Computed values

When the reaction AsH2C(CH3)3(g) → AsHC(CH3)3* + H* (dissociative adsorption; AsHC(CH3)3 goes to the In atom and H to the P atom) at the two atoms of one dimer (bare In and bare P) on bare InP(001)(2×4) mixed-dimer surface (surface cell area 2.77 nm²) is calculated with r2SCAN+rVV10, the As-In distance at the transition state (a bond that the reaction forms) is 2.69 Å, the H-P distance at the transition state (a bond that the reaction forms) is 1.82 Å, the As-H distance at the transition state (a bond that the reaction breaks) is 1.75 Å and the lower bound on the transition state's imaginary frequency is 791 cm-1.